Q: What does r²SCAN give for a neutral vacant Mo site (Va<sub>Mo</sub>) in Mo<sub>2</sub>Ta<sub>2</sub>C<sub>3</sub> in P-1 (supercell size: 28 atoms, reference: pure elements)?
A: The formation energy E<sub>f</sub> is 2.47 eV.

Q: What does MACE-MPA-0+D3(BJ) (machine-learned potential) give for a neutral vacant Se site (Va<sub>Se</sub>) (site 3 of 9) in Hf<sub>5</sub>SSe<sub>9</sub> in P3m1 (supercell size: 45 atoms, reference: pure elements)?
A: The formation energy E<sub>f</sub> is 3.15 eV.

Task: estimate the SevenNet-0 (machine-learned potential) result for As substituting for S in Be2Zn3SSe4 in I-4m2 (1 in 5).
Answer: substitution energy E<sub>sub</sub> 1.69 eV

Q: What does HSE give for the (100) face of AlGa<sub>4</sub>P<sub>4</sub>As in I-4m2 (slab thickness = 7.8 Å)?
A: The surface energy γ is 0.82 J m⁻².